Calculated properties

Crystal, Space group, Functional, Result
KWO3F, "P2_1/m, #11", DFT-r2SCAN, electronic part of the relative permittivity at the r²SCAN level 2.83
YAgTe2, P-421m, r2SCAN+rVV10, calculated bandgap energy 1.1 eV